DFT results

double perovskite O6SbSr2Yb (at 600 K) was studied in r2SCAN, where its median MFP of heat-carrying phonons equals 14 nm, its median velocity of the phonons responsible for heat conduction equals 2.8 km/s and its median lifetime of heat-carrying phonons equals 4.7 ps.
K3SbSe4 (space group R3c, #161) (at 300 K) was studied in r2SCAN+rVV10, where its median MFP of heat-carrying phonons equals 1.8 nm, its median velocity of the phonons responsible for heat conduction equals 1.1 km/s and its median lifetime of heat-carrying phonons equals 1.8 ps.
As2Ca2Zn (space group Cmc2_1, #36) (at 600 K) was studied in r2SCAN, where its median MFP of heat-carrying phonons equals 10 nm, its median velocity of the phonons responsible for heat conduction equals 2.4 km/s and its median lifetime of heat-carrying phonons equals 3.7 ps.
Within r2SCAN, ZnO2 (space group Pa-3) (at 600 K) is found to have a median MFP of heat-carrying phonons of 19 nm, a median velocity of the phonons responsible for heat conduction of 3.4 km/s and a median lifetime of heat-carrying phonons of 6.0 ps.